{"compound": "a free-standing (110) film of 8 cation layers cut from monoclinic (P21/c) HfO2", "system": "with 5 H2O taken up on each face per 38 Å² cell", "method": "one-shot HSE06 on r2SCAN+rVV10 orbitals and geometries", "remark": "this method missed its lab check; some molecules are loosely bound and turn easily; sensitive to the arrangement of H; the k-mesh can miss a band edge", "mean bulk-based ionization potential (IP) of the top and bottom surfaces [eV]": 7.43}
{"compound": "a free-standing (001) film of 6 cation layers cut from tetragonal (P42/nmc) ZrO2", "system": "indexed on a 3.6 × 3.6 × 5.2 Å cell, with 3 H2O taken up on each face per 26 Å² cell", "method": "one-shot HSE06 on r2SCAN+rVV10 orbitals and geometries", "remark": "not checked against measurements; the film left that phase as it relaxed, and what it became depends on the search; some molecules are loosely bound and turn easily; sensitive to the arrangement of H; the k-mesh can miss a band edge", "surface ionization potential on the side where the vacuum level lies higher [eV]": 6.35, "ionisation potential referenced to the lower of the two faces' vacuum levels [eV]": 6.15, "electron affinity referenced to the higher of the slab's two vacuum levels [eV]": 0.79, "electron affinity χ at the face with the lower vacuum level [eV]": 0.59, "calculated band gap (counting any surface states) [eV]": 5.57}